| Formula | Space group | Case | Method | Remark | Result |
|---|---|---|---|---|---|
| trigonal MgCd$_{2}$ZnS$_{4}$ | P3m1 | - | PBEsol | - | volume 23 Å³ per atom |
| monoclinic Pb$_{7}$S$_{6}$Se | C2/m | -1% uniaxial deformation along [001] | PBE | doubtful | hole mass (harmonic mean over directions) 0.144 m_e |